Relaxed structures from a DFT study of Al on C's site at the 90° Shockley partial in C (Fd-3m)

They can include metastable forms and reference structures, such as a clean host or a free molecule. Learned potentials proposed many of the starting structures, and made any amorphous part.

The defect in the dipole's cell (AlC575, charge +1), relaxed in r2SCAN:
576
Lattice="12.3639 -12.4029 0.0097 13.8274 12.4029 -0.0127 0 0 10.0687" pbc="T T T"
C 12.939 -10.571 0.011
C 14.346 -10.037 0.015
C 9.916 -8.518 0.006
C 14.281 -8.492 0.011
C 11.366 -7.991 0.009
C 15.704 -7.961 0.008
C 11.342 -6.435 0.007
C 15.689 -6.435 0.006
C 12.8 -5.924 0.007
C 12.819 -4.377 0.007
C 17.144 -4.411 0.006
C 14.283 -3.874 0.005
C 18.591 -3.928 0.017
C 5.399 -3.842 0.002
C 9.898 -3.837 0.004
C 18.624 -2.401 0.026
C 9.961 -2.284 0.006
C 14.35 -2.33 0.003
C 2.363 -1.816 0.015
C 11.476 -1.789 0.006
C 2.201 -0.248 0.031
C 11.628 -0.243 0.016
C 0.717 0.261 0.014
C 4.984 0.318 0.046
C 13.112 0.259 0.003
C 13.25 1.806 0.005
C 4.838 1.893 0.006
C 8.999 1.93 0.017
C 19.182 2.209 0.031
C 14.735 2.312 0.001
C 10.431 2.377 0.007
C 19.25 3.82 0.02
C 10.486 3.902 0.005
C 14.812 3.859 0.002
C 11.932 4.394 0.003
C 16.295 4.364 0.003
C 20.747 4.408 0.001
C 7.638 5.947 -0.002
C 11.955 5.926 0.003
C 16.316 5.923 0.001
C 9.08 6.436 0.011
C 13.401 6.438 0.001
C 17.785 6.446 0.003
C 9.075 7.945 0.024
C 13.385 7.98 -0.002
C 17.767 8.012 -0.003
C 10.501 8.46 -0.002
C 14.823 8.503 -0.002
C 14.761 10.05 -0.003
C 11.863 10.531 -0.012
C 20.069 -1.94 0.113
C 8.776 0.448 0.173
C 20.381 -0.458 0.405
C 7.275 0.459 0.843
C 21.901 -0.447 1.083
C 6.948 1.945 1.139
C 7.662 -3.809 1.233
C 7.675 -2.229 1.203
C 9.263 -1.738 1.249
C 18.054 -0.358 1.233
C 15.285 0.238 1.241
C 24.755 0.234 1.247
Al 21.412 2.167 1.249
C 8.328 2.475 1.248
C 5.484 4.459 1.23
C 10.781 -10.601 1.266
C 12.191 -10.056 1.271
C 12.111 -8.505 1.268
C 16.428 -8.469 1.26
C 9.151 -7.985 1.268
C 13.547 -7.982 1.268
C 9.147 -6.421 1.263
C 13.525 -6.439 1.266
C 17.842 -6.439 1.254
C 19.285 -5.956 1.265
C 6.171 -5.923 1.27
C 10.61 -5.91 1.267
C 14.97 -5.927 1.265
C 19.289 -4.457 1.276
C 10.624 -4.355 1.266
C 14.988 -4.393 1.264
C 6.166 -4.338 1.259
C 20.72 -3.969 1.313
C 12.104 -3.856 1.267
C 16.437 -3.899 1.264
C 16.492 -2.367 1.261
C 3.132 -2.321 1.274
C 12.171 -2.31 1.267
C 17.932 -1.897 1.268
C 22.113 -1.942 1.262
C 4.591 -1.76 1.282
C 13.658 -1.808 1.263
C 13.794 -0.263 1.256
C 4.439 -0.198 1.342
C 9.517 -0.188 1.311
C 2.897 0.292 1.304
C 10.973 0.282 1.283
C 19.673 1.593 1.346
C 11.101 1.832 1.269
C 15.436 1.784 1.255
C 2.721 1.855 1.268
C 12.563 2.328 1.265
C 16.952 2.276 1.258
C 4.106 2.404 1.259
C 17.019 3.837 1.26
C 12.635 3.872 1.262
C 8.348 3.96 1.258
C 21.491 4.01 1.258
C 18.515 4.343 1.274
C 9.785 4.425 1.263
C 14.099 4.378 1.261
C 9.8 5.936 1.267
C 14.125 5.924 1.26
C 18.527 5.93 1.264
C 11.237 6.439 1.262
C 15.584 6.44 1.26
C 11.225 7.965 1.261
C 15.566 7.994 1.258
C 12.651 8.487 1.257
C 17.02 8.528 1.258
C 12.596 10.025 1.251
C 14.008 10.562 1.254
C 13.864 12.132 1.253
C 20.714 -2.473 1.35
C 19.467 0.111 1.46
C 7.372 -0.157 2.316
C 6.209 2.471 2.435
C 12.941 -10.571 2.532
C 14.347 -10.035 2.533
C 9.911 -8.521 2.527
C 14.281 -8.493 2.527
C 11.365 -7.993 2.527
C 15.703 -7.968 2.524
C 6.905 -6.433 2.542
C 11.342 -6.437 2.525
C 15.687 -6.442 2.523
C 8.392 -5.911 2.523
C 12.8 -5.925 2.525
C 17.123 -5.94 2.518
C 12.819 -4.379 2.524
C 17.134 -4.43 2.523
C 8.396 -4.331 2.512
C 18.573 -3.966 2.528
C 14.282 -3.875 2.523
C 5.431 -3.813 2.524
C 9.892 -3.831 2.525
C 18.586 -2.483 2.537
C 22.827 -2.407 2.527
C 9.944 -2.274 2.53
C 14.349 -2.332 2.521
C 5.391 -2.216 2.515
C 2.355 -1.818 2.529
C 11.47 -1.785 2.532
C 15.809 -1.839 2.518
C 7.021 -1.696 2.451
C 15.93 -0.289 2.506
C 24.061 -0.312 2.488
C 2.195 -0.247 2.538
C 11.621 -0.242 2.546
C 17.379 0.177 2.481
C 22.553 0.181 2.485
C 0.721 0.261 2.523
C 13.115 0.26 2.531
C 13.252 1.806 2.524
C 4.813 1.943 2.525
C 8.967 1.879 2.516
C 14.738 2.311 2.52
C 23.846 2.317 2.532
C 10.416 2.353 2.525
C 19.243 3.816 2.546
C 10.478 3.891 2.521
C 14.813 3.859 2.519
C 6.204 3.967 2.472
C 11.929 4.388 2.521
C 16.297 4.365 2.52
C 20.745 4.4 2.528
C 7.634 4.455 2.509
C 11.953 5.923 2.52
C 16.318 5.926 2.518
C 7.639 5.954 2.52
C 9.082 6.436 2.53
C 13.399 6.436 2.519
C 17.792 6.452 2.521
C 9.078 7.942 2.544
C 13.383 7.978 2.516
C 17.777 8.029 2.515
C 10.5 8.466 2.524
C 14.821 8.502 2.516
C 14.757 10.048 2.513
C 11.858 10.536 2.509
C 19.969 -1.951 2.647
C 8.823 0.318 2.553
C 17.611 1.74 2.559
C 19.16 2.212 2.591
C 5.033 0.446 2.697
C 22.512 1.679 2.663
C 19.63 -0.471 2.94
C 6.523 0.454 3.376
C 18.132 -0.456 3.616
C 21.949 -0.337 3.75
C 6.852 1.934 3.67
C 10.792 -10.592 3.799
C 12.199 -10.053 3.795
C 12.113 -8.504 3.787
C 16.426 -8.464 3.787
C 9.161 -8.006 3.785
C 13.548 -7.982 3.786
C 9.137 -6.438 3.781
C 13.526 -6.44 3.784
C 17.844 -6.439 3.774
C 19.285 -5.95 3.787
C 6.171 -5.921 3.792
C 10.607 -5.92 3.783
C 14.969 -5.929 3.782
C 10.621 -4.362 3.782
C 14.987 -4.397 3.782
C 19.29 -4.448 3.796
C 6.166 -4.34 3.783
C 20.724 -3.961 3.819
C 12.104 -3.86 3.783
C 16.433 -3.906 3.781
C 7.657 -3.809 3.771
C 16.484 -2.382 3.78
C 3.122 -2.329 3.781
C 12.174 -2.314 3.784
C 7.667 -2.226 3.752
C 17.916 -1.937 3.77
C 22.089 -1.902 3.782
C 4.56 -1.761 3.779
C 13.66 -1.809 3.781
C 9.225 -1.739 3.809
C 13.796 -0.262 3.784
C 4.291 -0.191 3.84
C 15.277 0.239 3.773
C 24.756 0.241 3.76
C 2.847 0.286 3.807
C 10.923 0.289 3.818
C 11.092 1.832 3.788
C 15.425 1.788 3.786
C 2.716 1.859 3.786
C 12.561 2.326 3.782
C 16.929 2.284 3.789
C 21.587 2.294 3.795
C 4.106 2.419 3.786
C 8.293 2.395 3.759
C 17.014 3.842 3.783
C 8.33 3.924 3.767
C 12.634 3.871 3.78
C 21.526 3.858 3.775
C 18.515 4.349 3.791
C 9.776 4.407 3.779
C 14.1 4.377 3.779
C 5.487 4.455 3.751
C 9.794 5.927 3.784
C 14.124 5.923 3.777
C 18.526 5.932 3.782
C 11.235 6.432 3.778
C 15.584 6.438 3.777
C 11.225 7.958 3.777
C 15.565 7.991 3.774
C 12.651 8.487 3.775
C 17.016 8.523 3.774
C 12.597 10.03 3.77
C 14.01 10.563 3.771
C 13.87 12.133 3.763
C 20.713 -2.457 3.852
C 9.37 -0.193 3.858
C 20.114 1.714 3.853
C 20.491 0.172 3.978
C 6.43 -0.176 4.83
C 9.914 -8.522 5.045
C 14.283 -8.491 5.046
C 11.366 -7.992 5.045
C 15.705 -7.96 5.043
C 6.917 -6.457 5.045
C 11.341 -6.438 5.042
C 15.69 -6.434 5.041
C 8.393 -5.924 5.037
C 12.799 -5.925 5.043
C 17.13 -5.929 5.036
C 12.818 -4.378 5.042
C 17.146 -4.41 5.041
C 8.4 -4.346 5.027
C 14.284 -3.873 5.041
C 5.4 -3.842 5.04
C 9.896 -3.841 5.039
C 22.826 -2.425 5.034
C 5.343 -2.288 5.029
C 9.959 -2.286 5.042
C 14.352 -2.329 5.039
C 11.475 -1.79 5.041
C 15.822 -1.836 5.033
C 6.798 -1.722 4.963
C 15.988 -0.292 5.003
C 24.093 -0.292 5.015
C 17.542 0.189 4.964
C 22.642 0.184 4.987
C 13.111 0.259 5.039
C 17.684 1.737 5.013
C 13.248 1.806 5.042
C 4.839 1.894 5.04
C 14.733 2.311 5.04
C 23.819 2.33 5.039
C 10.43 2.377 5.041
C 6.211 2.451 4.967
C 19.263 3.814 5.047
C 10.486 3.902 5.039
C 14.812 3.859 5.039
C 6.2 3.957 5
C 7.633 4.444 5.023
C 11.932 4.394 5.038
C 16.296 4.365 5.04
C 20.753 4.353 5.038
C 7.639 5.947 5.032
C 11.955 5.926 5.037
C 16.316 5.922 5.037
C 9.08 6.436 5.045
C 13.4 6.439 5.036
C 17.786 6.444 5.039
C 13.384 7.98 5.033
C 17.767 8.012 5.033
C 10.502 8.459 5.032
C 14.822 8.504 5.033
C 14.76 10.051 5.032
C 11.857 10.539 5.024
C 12.942 -10.569 5.053
C 14.348 -10.037 5.053
C 18.592 -3.927 5.053
C 18.628 -2.399 5.061
C 20.071 -1.937 5.149
C 2.363 -1.815 5.05
C 2.202 -0.247 5.067
C 11.627 -0.244 5.051
C 0.718 0.262 5.052
C 4.984 0.318 5.08
C 22.379 1.755 5.053
C 8.998 1.93 5.052
C 19.252 2.228 5.068
C 9.075 7.944 5.058
C 8.776 0.448 5.208
C 20.4 -0.458 5.44
C 7.275 0.459 5.877
C 21.898 -0.452 6.124
C 7.675 -2.23 6.237
C 6.948 1.945 6.173
C 10.762 -10.589 6.302
C 12.187 -10.052 6.305
C 12.113 -8.504 6.303
C 16.429 -8.468 6.295
C 9.149 -8.026 6.303
C 13.548 -7.981 6.303
C 9.129 -6.448 6.298
C 13.527 -6.438 6.3
C 17.843 -6.438 6.289
C 19.285 -5.956 6.299
C 6.178 -5.936 6.304
C 10.603 -5.926 6.301
C 14.972 -5.925 6.299
C 19.29 -4.457 6.311
C 10.618 -4.364 6.3
C 14.991 -4.39 6.299
C 6.169 -4.343 6.293
C 20.721 -3.97 6.347
C 12.102 -3.86 6.301
C 16.443 -3.894 6.298
C 7.662 -3.811 6.268
C 16.502 -2.356 6.295
C 3.132 -2.32 6.309
C 12.17 -2.313 6.302
C 17.952 -1.882 6.303
C 22.116 -1.948 6.294
C 4.591 -1.758 6.317
C 13.659 -1.809 6.297
C 9.263 -1.739 6.283
C 13.795 -0.263 6.29
C 18.093 -0.321 6.266
C 9.516 -0.189 6.346
C 15.29 0.239 6.275
C 24.747 0.242 6.282
C 2.9 0.292 6.338
C 10.972 0.282 6.318
C 11.1 1.832 6.303
C 15.441 1.783 6.289
C 2.725 1.856 6.302
C 21.532 2.222 6.303
C 12.561 2.328 6.3
C 16.971 2.274 6.291
C 4.109 2.404 6.293
C 8.328 2.476 6.283
C 17.028 3.835 6.294
C 21.493 3.82 6.294
C 12.634 3.872 6.297
C 8.348 3.96 6.292
C 18.526 4.338 6.308
C 9.785 4.425 6.297
C 14.099 4.378 6.296
C 5.484 4.459 6.265
C 9.8 5.936 6.302
C 14.124 5.925 6.294
C 18.532 5.925 6.298
C 11.237 6.438 6.297
C 15.584 6.441 6.294
C 11.225 7.964 6.295
C 15.566 7.994 6.292
C 12.65 8.489 6.292
C 17.02 8.528 6.293
C 12.593 10.03 6.285
C 14.005 10.564 6.288
C 13.861 12.136 6.288
C 20.716 -2.474 6.384
C 4.44 -0.197 6.377
C 19.897 1.695 6.369
C 19.548 0.155 6.501
C 7.372 -0.157 7.35
C 8.396 -4.336 7.544
C 5.391 -2.216 7.547
C 7.021 -1.695 7.484
C 15.94 -0.286 7.536
C 24.044 -0.298 7.514
C 17.398 0.185 7.508
C 22.494 0.192 7.473
C 22.348 1.753 7.517
C 23.811 2.32 7.54
C 6.209 2.471 7.469
C 6.205 3.967 7.506
C 7.634 4.454 7.543
C 13.383 7.978 7.549
C 17.778 8.028 7.548
C 14.82 8.502 7.549
C 14.756 10.048 7.546
C 11.852 10.542 7.541
C 12.946 -10.569 7.558
C 14.35 -10.035 7.564
C 9.911 -8.527 7.558
C 14.283 -8.492 7.56
C 11.365 -7.995 7.559
C 15.705 -7.967 7.558
C 6.917 -6.458 7.56
C 11.34 -6.44 7.558
C 15.688 -6.441 7.557
C 8.391 -5.921 7.554
C 12.799 -5.926 7.559
C 17.124 -5.938 7.552
C 12.819 -4.379 7.558
C 17.136 -4.428 7.557
C 18.575 -3.963 7.561
C 14.283 -3.874 7.557
C 5.431 -3.812 7.555
C 9.891 -3.835 7.559
C 18.592 -2.479 7.571
C 22.826 -2.41 7.558
C 9.943 -2.276 7.563
C 14.351 -2.331 7.554
C 2.355 -1.817 7.562
C 11.469 -1.786 7.565
C 15.814 -1.835 7.55
C 2.196 -0.247 7.57
C 11.621 -0.242 7.579
C 0.722 0.262 7.554
C 8.823 0.319 7.587
C 13.115 0.26 7.564
C 17.647 1.736 7.57
C 13.252 1.806 7.556
C 4.814 1.943 7.559
C 8.967 1.879 7.551
C 19.246 2.232 7.618
C 14.738 2.31 7.55
C 10.415 2.353 7.559
C 19.26 3.813 7.588
C 10.478 3.892 7.556
C 14.815 3.859 7.552
C 20.754 4.349 7.561
C 11.928 4.388 7.555
C 16.3 4.364 7.552
C 11.953 5.923 7.554
C 16.319 5.926 7.551
C 7.639 5.954 7.554
C 9.082 6.436 7.565
C 13.399 6.436 7.553
C 17.793 6.451 7.553
C 9.078 7.941 7.579
C 10.501 8.464 7.558
C 19.974 -1.948 7.68
C 5.033 0.446 7.732
C 19.646 -0.462 7.975
C 6.523 0.454 8.41
C 18.136 -0.452 8.647
C 6.852 1.934 8.705
C 10.795 -10.592 8.795
C 12.2 -10.054 8.81
C 12.114 -8.504 8.817
C 16.426 -8.463 8.821
C 9.162 -8.006 8.819
C 13.548 -7.982 8.819
C 9.137 -6.437 8.813
C 13.526 -6.44 8.817
C 17.844 -6.439 8.808
C 19.285 -5.95 8.821
C 6.171 -5.92 8.813
C 10.607 -5.92 8.816
C 14.969 -5.928 8.816
C 10.621 -4.362 8.815
C 14.988 -4.397 8.816
C 19.29 -4.448 8.83
C 6.166 -4.34 8.807
C 12.104 -3.86 8.816
C 16.434 -3.905 8.814
C 7.657 -3.809 8.801
C 16.485 -2.38 8.812
C 3.122 -2.329 8.814
C 12.174 -2.313 8.817
C 7.667 -2.226 8.784
C 17.919 -1.934 8.801
C 22.089 -1.904 8.809
C 4.56 -1.76 8.812
C 13.661 -1.809 8.814
C 9.225 -1.739 8.842
C 13.797 -0.262 8.815
C 21.944 -0.34 8.763
C 15.279 0.239 8.801
C 24.755 0.24 8.781
C 2.847 0.286 8.84
C 11.092 1.832 8.822
C 15.428 1.788 8.808
C 2.716 1.859 8.818
C 12.561 2.326 8.815
C 16.935 2.283 8.805
C 21.593 2.292 8.818
C 4.106 2.419 8.82
C 8.293 2.395 8.793
C 17.016 3.841 8.812
C 8.33 3.924 8.801
C 12.634 3.871 8.813
C 21.529 3.859 8.818
C 18.516 4.349 8.827
C 9.776 4.407 8.813
C 14.1 4.377 8.811
C 5.487 4.455 8.786
C 9.794 5.927 8.818
C 14.125 5.923 8.81
C 18.527 5.932 8.814
C 11.235 6.432 8.813
C 15.584 6.438 8.81
C 11.225 7.958 8.811
C 15.565 7.991 8.807
C 12.651 8.487 8.807
C 17.016 8.523 8.807
C 12.597 10.029 8.8
C 14.01 10.563 8.803
C 13.87 12.132 8.791
C 20.724 -3.961 8.853
C 20.713 -2.458 8.885
C 4.291 -0.191 8.874
C 9.371 -0.193 8.891
C 10.923 0.289 8.852
C 20.118 1.716 8.895
C 20.492 0.171 9.023
C 6.43 -0.176 9.864
C 22.539 1.675 9.918
C 6.798 -1.722 9.996
C 15.981 -0.294 10.034
C 24.107 -0.312 10.04
C 17.523 0.182 9.996
C 22.678 0.162 9.981
C 17.655 1.737 10.03
C 23.858 2.32 10.042
C 6.211 2.451 10.002
C 6.2 3.957 10.035
C 6.905 -6.429 10.062
C 8.395 -5.913 10.068
C 17.129 -5.93 10.07
C 8.402 -4.34 10.059
C 22.827 -2.424 10.066
C 5.343 -2.288 10.061
C 15.818 -1.838 10.065
C 7.633 4.444 10.058
